Computed values

Hf<sub>2</sub>RuAu<sub>6</sub> (space group C2/m), (001) surface, 6.2 Å film | PET-OMat-S (machine-learned potential) | surface energy σ: 1.36 J m⁻²
WNi7 (space group P-6m2), Co substituting for Ni (site 3 of 3), 1 in 21 | r2SCAN (remark: doubtful: a missing or small moment may come from starting with too little spin, or none) | substitutional energy: 0.39 eV
Be<sub>2</sub>SnGeP<sub>4</sub> (space group I-4), silicon substituting for germanium, 1 in 4 | HSE06 | substitutional energy: -0.39 eV
Y<sub>2</sub>TeSe (space group P4mm), (110) surface, 5.8 Å film | r2SCAN | surface energy σ: 0.38 J m⁻²
Hf2VC3 (space group P-3m1), (10-10) surface, 5.5 Å film | r2SCAN | calculated bandgap: 0.00 eV
Pd<sub>3</sub>Au<sub>3</sub>Cu<sub>2</sub> (space group Immm) | PET-MAD-S 1.6 (machine-learned potential) | formation enthalpy: -0.11 eV/atom
B1 thorium monocarbide, (001) surface, 5.3 Å film | HSE06 | density of states N(E) averaged over approximately E<sub>F</sub> ± 0.2 eV: 0.176 states/eV per atom
BeCdSe<sub>2</sub> (space group P-4m2) | HSE03 | calculated widest band gap in the vicinity of the Fermi level: 2.291 eV | calculated energy separation between the highest filled and lowest empty states: 2.291 eV
Ti<sub>3</sub>Pd<sub>4</sub>In<sub>2</sub> (space group P-3m1), (10-10) surface, 7.7 Å film | r2SCAN | density of states N(E) averaged over approximately E<sub>F</sub> ± 0.2 eV: 0.782 states/eV per atom | degree of spin polarisation around E<sub>F</sub>: 2.01 % | largest atomic spin magnetic moment: 0.909 Bohr magnetons
Rb<sub>2</sub>AgAuH<sub>6</sub> (space group I4/mmm), (100) surface, 11.7 Å film | HSE06 | surface energy σ: 0.14 J m⁻²
Mg<sub>5</sub>La<sub>2</sub>Sc (space group I4/mmm), (100) surface, 7.5 Å film | PBEsol (remark: doubtful: the cell's symmetry or starting geometry may have kept it from a lower structure) | surface energy σ: 0.92 J m⁻²
Co<sub>2</sub>Pd<sub>2</sub>Ni<sub>5</sub> (space group C2/m), (100) surface, 5.1 Å film | EAM (force field) | surface energy σ: 2.13 J m⁻²
TiP<sub>2</sub>O<sub>6</sub>F<sub>2</sub> (space group P-3m1), sheet, 1 layer | r2SCAN | calculated minimum direct band gap: 2.906 eV
Sr<sub>2</sub>TiRuO<sub>6</sub> (space group Fm-3m), vanadium substituting for ruthenium, 1 in 4 | PBEsol | substitutional energy: -4.96 eV
Cs<sub>5</sub>AuAs<sub>2</sub> (space group R-3m), nickel substituting for gold, 1 in 4 | PBEsol | net μ<sub>spin</sub> per cell: 1 Bohr magnetons | largest atomic spin magnetic moment: 0.612 Bohr magnetons
Hf<sub>3</sub>TaMn<sub>4</sub> (space group P4/mmm), (110) surface, 4.4 Å film | PET-OMat-S (machine-learned potential) | surface energy σ: 1.88 J m⁻²
BaZnGa (space group Pnma) | PBEsol (remark: without LO-TO splitting) | highest Γ-point phonon frequency: 159 cm⁻¹
Ta<sub>4</sub>Mo<sub>3</sub>Ir (space group Pmmm), hafnium substituting for tantalum (next to 4 Ir and 4 Mo), 12.5% Hf | r2SCAN+SOC (remark: doubtful: the average over energy may be far from the value at the Fermi level itself, and can even change the other way) | density of states N(E) averaged over approximately E<sub>F</sub> ± 0.4 eV: 0.546 states/eV per atom
Rb<sub>4</sub>AuICl<sub>2</sub> (space group P2/m), neutral iodine vacancy, 32-atom cell, from the pure elements | LDA (remark: doubtful: it includes the strain energy of another functional's geometry) | ΔE<sub>f</sub>: 4.46 eV
ZrNb<sub>2</sub>CrC<sub>4</sub> (space group R3m) | PBEsol | density of states N(E) averaged over approximately E<sub>F</sub> ± 0.2 eV: 0.468 states/eV per atom | degree of spin polarisation around E<sub>F</sub>: 25.07 % | shear modulus (VRH average): 184.1 GPa | E<sub>VRH</sub>: 453.3 GPa | C<sub>11</sub>: 507.9 GPa | C<sub>12</sub>: 156.5 GPa
KBiSe<sub>2</sub> (space group R3m), (11-20) surface, 4.2 Å film | PBEsol+D3(BJ) | ionization potential (IP): 4.48 eV
V3Mo3Si2 (space group R32), (10-10) surface, 7.8 Å film | HSE06 | calculated bandgap: 0.00 eV
BaSc4Al5 (space group P4/mmm), (101) surface, 13.6 Å film | HSE06 | work function Φ: 3.17 eV
Bi2S2Se, sheet | r2SCAN | ionization potential (IP): 6.64 eV